| formula | space group | system | method | result | experimental value |
|---|---|---|---|---|---|
| Cr2FeSrO8 | P-3m1, trigonal | -1% uniaxial strain along [11-20] | DFT-PBEsol | mean density of states in a window of roughly ±0.4 eV centred on E_F 0.256 states/eV per atom; spin polarization near the Fermi level -97.81 %; largest local magnetic moment (spin contribution) 3.414 Bohr magnetons; strain energy 0.337 meV/atom; uniaxial stress (tension positive) -0.800 GPa | - |
| Hf2NbTe3SSe2 | Cm, monoclinic | - | HSE06+D3(BJ) | formation energy -1.07 eV/atom | - |
| ZnHgSeTe | C2, monoclinic | P1 order with 50% unlike pairs | DFT-r2SCAN | cell volume per atom 28.8 Å³/atom | - |
| Sb2O3 (diantimony trioxide) | Pccn, orthorhombic | -1.5% uniaxial strain along [001] | HSE06@PBE | calculated direct gap E_g,dir 2.784 eV | unstrained Sb2O3 (orthorhombic, Pccn): optical gap 3.3 eV |
| CuAu4 | I4/mmm, tetragonal | - | EAM (force field) | Voigt–Reuss–Hill shear modulus 31.95 GPa; polycrystalline Young's modulus (Hill) 89.66 GPa; Poisson's ratio ν_H in the Hill approximation 0.403; longitudinal sound velocity v_l (polycrystalline) 3.333 km/s; shear sound speed (polycrystalline) 1.343 km/s; θ_D from the mean sound velocity 179.9 K | - |
| CdCu2SiTe4 | Ama2, orthorhombic | - | DFT-r2SCAN | cell volume per atom 28.1 Å³/atom | - |
| AlScLu2O6 | C2/m, monoclinic | -1.5% uniaxial strain along [010] | DFT-r2SCAN | m_h* (harmonic average over directions) 1.240 mₑ; strain energy 2.082 meV/atom; uniaxial stress (tension positive) -4.082 GPa | - |
| CuAu3Ag2In4Sn2 | Fmm2 | - | DFT-PBEsol | cell volume per atom 21.9 Å³/atom | - |